Calculated properties

AcCdPO [R-3m, #166]; DFT-r2SCAN; volume 21.8 Å³/atom
Y3CN [Fddd, #70]; DFT-r2SCAN; density 5.04 g/cm³; cohesive energy 5.94 eV/atom; states at Fermi level 0.281 per eV per atom
TiTaO4 [Cmmm], (010) surface; DFT-r2SCAN; surface energy 0.88 J/m2
KCaVO4 [P21/c]; DFT-HSE06; theoretical band gap 5.72 eV
ZrSnSi2Se6 [R3, #146]; r²SCAN+rVV10; volume 26.1 Å³/atom
La2Si2O7 [Pnma]; DFT-HSE06; theoretical band gap 6.79 eV
BaPd2O3 [I41/amd, #141], temperature: 900, bands: hse06, carriers: electrons, doping: 19; AMSET without the carriers' screening of phonons (r²SCAN's bands fitted to HSE06's, with spin-orbit coupling); Seebeck coefficient with 10¹⁹ electrons per cm³ at 900 K by AMSET -566 μV/K; peak power factor with electrons at 900 K by AMSET 6.6 μW/(cm K²); peak power factor with electrons at 900 K by AMSET along the best axis 9.3 μW/(cm K²); ratio of the best axis's peak power factor with electrons at 900 K by AMSET to the worst axis's at that doping 1.8; peak figure of merit with electrons at 900 K for an assumed lattice 0.48
KInSb4 [Fdd2]; r²SCAN+rVV10; formation energy -0.22 eV/atom